First-principles data

When Hg substituting for Ag in AgMnBr3 [C2/m] (25% Hg) is calculated with GGA-PBEsol, the net spin moment of the cell is 19 μB and the largest spin moment on one atom is 4.474 μB.
When intermetallic Pt2Ni3Cu2Al7 [Amm2] is calculated with vdW-DF2, the density of states within about 0.4 eV of the Fermi level is 0.266 states/eV per atom.
We ran HSE06 hybrid DFT on a neutral vacant Tl site in rubidium thallium fluoride (Rb4TlF5) [I4] (40-atom simulation cell, with respect to the elemental phases) and found that its defect formation energy is 2.00 eV.
We ran r2SCAN+SOC on a neutral V vacancy (site 1 of 2) in V2NbTa2C5 [R3m] (40-atom cell, from the pure elements) and found that its defect formation energy is 4.73 eV.